Calculated properties

compound, symmetry, system, theory, volume [Å³ per atom]
CuV2O6, P-1, +1% uniaxial strain along [001], HSE06, 13.2
Be4Te3Se, Amm2, +3% biaxial strain in the (010) plane, GFN1-xTB (tight binding), 22.3
Pb4ZnSe2Te3, R3m, -, HSE06, 31.2
CsRb₃K₂As₂, #156, -, HISS, 41.7
Ge₃TaC, #221, -, r2SCAN+SOC, 15.2
RhIn₂, #123, -, HSE06, 21.0
lanthanum lutetium oxide, #187, -, PBEsol, 19.6
HfTaGaC, #164, -, r2SCAN, 15.1
LaPtBN, P4/nmm, -, r2SCAN, 14.5
Pd₅In, #123, -, r2SCAN, 15.8
ordered RuGe₀.₂₅Si₀.₇₅, #146, at p = 8 GPa, PBEsol, 12.8
Ti₂TaVC₄, #166, -, r2SCAN+SOC, 10.1